At the PET-OMAD-S (machine-learned potential) level, the (10-10) surface of delta-AuSn (film thickness 3.8 Å) shows a surface energy of 0.55 J/m2. According to LDA, the (100) surface of ordered TiGe0.5Si1.5 (C2, monoclinic) (film thickness 8.4 Å) (remark: doubtful: it includes the strain energy of another functional's geometry) has a surface energy of 2.01 J/m2. According to r2SCAN, the (11-20) surface of Ti2CN (R-3m, rhombohedral) (film thickness 4.5 Å) (remark: doubtful: it includes the strain energy of another functional's geometry) has a surface energy of 3.59 J/m2. According to LAK, the (010) surface of BeCd4Se2Te3 (Cm) (8.6 Å film) (remark: doubtful: it includes the strain energy of another functional's geometry) has a surface energy of 0.28 J/m2. At the LDA level, the (100) surface of W2CoB2 (Immm, orthorhombic) (film thickness 9.5 Å) (remark: doubtful: it includes the strain energy of another functional's geometry) shows a surface energy of 4.37 J/m2. At the rev-vdW-DF2 level, the (001) surface of MnP-type PdGe (Pnma) (9.5 Å film) (remark: doubtful: it includes the strain energy of another functional's geometry) shows a surface energy of 1.41 J/m2. At the PBE+D3 level, the (0001) surface of β-germanium nitride (P63/m, hexagonal) (film thickness 6.2 Å) (remark: doubtful: it includes the strain energy of another functional's geometry) shows a surface energy of 2.05 J/m2. According to PET-MAD-S 1.6 (machine-learned potential), the (100) surface of tungsten digermanide (I4/mmm, tetragonal) (film thickness 6.7 Å) has a surface energy of 2.07 J/m2. At the PBEsol level, the (100) surface of thorium diantimonide (P4/nmm, tetragonal) (film thickness 8.7 Å) shows a surface energy of 1.12 J/m2. According to MACE-MPA-0 (machine-learned potential), the (001) surface of Co (Fm-3m) (5.3 Å film) has a surface energy of 2.65 J/m2. As measured, Co (Fm-3m) has a mean surface energy of 2.282 J/m² (high temperature, near melting point). At the PW91 level, the (101) surface of phi-AgIn2 (film thickness 10.8 Å) (remark: doubtful: it includes the strain energy of another functional's geometry) shows a surface energy of 0.45 J/m2. According to PBEsol, the (100) surface of ordered Hf0.5Ti0.5O2 (I-4m2, tetragonal) (film thickness 7.8 Å) (remark: doubtful: it includes the strain energy of another functional's geometry) has a surface energy of 0.77 J/m2. At the r2SCAN level, the (100) surface of CdHgZnTe3 (Imm2, orthorhombic) (film thickness 9.0 Å) shows a surface energy of 0.23 J/m2. According to PET-OMat-S (machine-learned potential), the (100) surface of TiTaGe2Si2 (C2) (4.3 Å film) has a surface energy of 1.38 J/m2. At the PBE level, the (100) surface of In2GaN3 (I-4m2, tetragonal) (film thickness 3.4 Å) shows a surface energy of 0.81 J/m2. According to PBEsol, the (11-20) surface of Co2PBr (P-6m2, hexagonal) (film thickness 9.6 Å) has a surface energy of 0.78 J/m2.